monoclinic Sc2TiN3 in C2/m, double counting: following, bands: r2scan, kelvin: 600, wavelength: 633
functional: r²SCAN+DMFT at 600 K with no U on the anions
paramagnet's gap in DMFT's optics: 0.0 eV
daylight transmittance of a 10 nm film by DMFT: 76 %

cubic Sr4Ti3TaO12 in Im-3m, double counting: following, bands: r2scan, kelvin: 600, wavelength: 5000
functional: r²SCAN+DMFT at 600 K with no U on the anions
paramagnet's gap in DMFT's optics: 0.0 eV
reflectance at 5000 nm by DMFT: 92 %
absorption coefficient at 5000 nm by DMFT: 23.8 per μm
weight of the conductivity under 0.5 eV by DMFT, as a share of the bands': 89 %
solar absorptance of a flat surface by DMFT: 79 %
daylight transmittance of a metal's 10 nm film by DMFT: 95 %